First-principles data

Na at the coincidence interface of Cu(111) with β-Si3N4(0001), most stable site, one solute atom per 0.50 nm², matched at 9:1 surface cells, rotated by 0°, Si3N4 strained by -0.3% and -0.3% by DFT-r2SCAN (remark: an idealized interface, with no sites tried inside the Si3N4) → closest Na-N separation at the solute atom 2.23 angstrom, closest Na-Cu separation at the solute atom 2.57 angstrom, closest Na-Si separation at the solute atom 2.89 angstrom, net Bader charge of the Na solute 0.80 e, volume of the Voronoi polyhedron around the Na solute 14.3 Å^3